DFT results

At the GGA-PBEsol level, neutral Sn on the Zn site (SnZn) in Li$_{2}$Pd$_{4}$ZnSn (space group No. 166) (32-atom cell) shows a DOS near E$_{F}$ (about ±0.4 eV) of 0.389 states/eV per atom.